Formula  Space group  Method  Result
Cs<sub>2</sub>NpBr<sub>5</sub>Cl  I4mm, no. 107  r2SCAN+rVV10 shifted to the HSE06 gap  refractive index at 589 nm (across c) 1.85; refractive index at 589 nm (along c) 1.83
PbCu3TeO7  Pnma  r2SCAN shifted to the HSE06 gap  refractive index at 589 nm (along a) 2.26; refractive index at 589 nm (along b) 2.36; refractive index at 589 nm (along c) 2.34
RaGeTeO<sub>6</sub>  P-6c2, no. 188  r2SCAN shifted to the HSE06 gap  refractive index at 589 nm (across c) 1.83; refractive index at 589 nm (along c) 1.81
Ca5Si2As6  Pbam  r2SCAN shifted to the HSE06 gap  refractive index at 589 nm (along a) 3.47; refractive index at 589 nm (along b) 3.58; refractive index at 589 nm (along c) 3.57
Ba<sub>4</sub>Fe<sub>2</sub>S<sub>4</sub>I<sub>5</sub>  I4/m, no. 87  r2SCAN+rVV10 shifted to the HSE06 gap  refractive index at 589 nm (across c) 2.23; refractive index at 589 nm (along c) 2.37
LaNpO<sub>2</sub>S  P3m1, no. 156  r2SCAN shifted to the HSE06 gap  refractive index at 589 nm (across c) 3.00; refractive index at 589 nm (along c) 2.77
Ca<sub>4</sub>Mg<sub>3</sub>FeSi<sub>8</sub>O<sub>24</sub>  P1, no. 1  r2SCAN+U shifted to the HSE06 gap  refractive index at 589 nm (at 38° from a) 1.70; refractive index at 589 nm (at 47° from b) 1.71; refractive index at 589 nm (at 48° from c) 1.73
Ba<sub>2</sub>GeBi<sub>2</sub>  P2<sub>1</sub>/c, no. 14  r2SCAN shifted to the HSE06 gap with spin–orbit coupling  refractive index at 589 nm (at 42° from a) 3.23; refractive index at 589 nm (at 26° from c) 3.47; refractive index at 589 nm (along b) 3.40
Cs<sub>2</sub>DyErSe<sub>4</sub>  P-3m1, no. 164  r2SCAN+rVV10 shifted to the HSE06 gap  refractive index at 589 nm (across c) 2.45; refractive index at 589 nm (along c) 2.36
BaMgH<sub>3</sub>F  Cmcm, no. 63  r2SCAN shifted to the HSE06 gap  refractive index at 589 nm (along a) 1.86; refractive index at 589 nm (along b) 1.88; refractive index at 589 nm (along c) 1.90
TaO(PO4)  Pnma  r2SCAN shifted to the HSE06 gap  refractive index at 589 nm (along a) 1.80; refractive index at 589 nm (along b) 1.86; refractive index at 589 nm (along c) 1.82
RbNa2SbS4  I-42m  r2SCAN+rVV10 shifted to the HSE06 gap  refractive index at 589 nm (across c) 2.08; refractive index at 589 nm (along c) 2.04
Li<sub>2</sub>(UO<sub>2</sub>)<sub>3</sub>(P<sub>2</sub>O<sub>7</sub>)<sub>2</sub>  P-1, no. 2  r2SCAN shifted to the HSE06 gap  refractive index at 589 nm (at 20° from c) 1.67; refractive index at 589 nm (at 15° from b) 1.74; refractive index at 589 nm (at 46° from a) 1.76
Hg<sub>2</sub>Sn<sub>3</sub>S<sub>8</sub>  C2/m, no. 12  r2SCAN+rVV10 shifted to the HSE06 gap  refractive index at 589 nm (perpendicular to the bc plane) 2.91; refractive index at 589 nm (along b) 3.15; refractive index at 589 nm (along c) 3.21
KScSn<sub>2</sub>Br<sub>8</sub>  P2/m, no. 10  r2SCAN+rVV10 shifted to the HSE06 gap  refractive index at 589 nm (along b) 2.19; refractive index at 589 nm (at 37° from a) 2.20; refractive index at 589 nm (at 39° from c) 2.28
MgAu<sub>2</sub>F<sub>8</sub>  I-4, no. 82  r2SCAN shifted to the HSE06 gap  refractive index at 589 nm (across c) 1.77; refractive index at 589 nm (along c) 1.56